## MgAg6Sn (space group P4/mmm)
r2SCAN meta-GGA results
spectral width of the hyperbolic regime: 0.00 eV
average interband ε₂ between 800 and 2500 nm: 35

## Rb2Sc2NpS6 (space group C2/m)
r2SCAN+rVV10 results
n-type DOS effective mass: 5.4 m0
CB effective density of states at 300 K: 3.2e+20 cm^-3
CB1–CB2 separation within the CBM spin channel: 0.01 eV
hole mass: 7.3 m0
valence-band density-of-states effective mass: 7.6 m0
effective DOS N_v (T = 300 K): 5.2e+20 cm^-3